Simulation summary

| crystal | theory | remark | transition-state energy relative to the separately adsorbed reactants [eV] |
|---|---|---|---|
| reaction of adsorbed cyclo[CCCH2CH2CCCH2CH] with adsorbed O to adsorbed cyclo[CCCH2CH2CCCHCH] and OH on Ru(0001) | optB88-vdW//rev-vdW-DF2 | the same calculation in rev-vdW-DF2 missed its lab check | 1.68 |